| compound | space group | functional | bulk modulus B0 [GPa] |
|---|---|---|---|
| orthorhombic SnHfS2Te2 | Imma | PET-MAD-S 1.6 (machine-learned potential) | 35 |
| tetragonal Ni4PdPtFe2 | P4/mmm | DFT (LDA) | 243 |